DFT results

With PBEsol on HSE06 geometries, we obtain for a phosphorus-for-oxygen substitution (P_O) in corundum (alumina) (charge 0, spin 1/2, about C2 symmetry, nucleus: Al with 6 O at 1.86 to 1.97 Å, 4.71 Å from the atom with the most spin, mean of 2 alike) a quadrupole coupling eQVzz/h of ²⁷Al of 1.86 MHz and a net spin on the atom (in its Voronoi cell) of 0.006 electrons. Calculations on a carbon-for-nitrogen substitution (C_N) in wurtzite aluminum nitride (charge +2, spin 1/2, about Cs symmetry, nucleus: Al with 4 N at 1.88 to 1.91 Å, 4.96 Å from the atom with the most spin, mean of 2 alike) with hybrid DFT (HSE06) (remark: this charge is never the stable one; the ground state is unsure) yield a quadrupole coupling eQVzz/h of ²⁷Al of -2.29 MHz, a field-gradient asymmetry η of 0.89, a net spin on the atom (in its Voronoi cell) of 0.004 electrons, a net s spin on the atom (in its PAW sphere) of 0.001 electrons, a net p spin on the atom (in its PAW sphere) of 0.002 electrons and a net d spin on the atom (in its PAW sphere) of 0.001 electrons.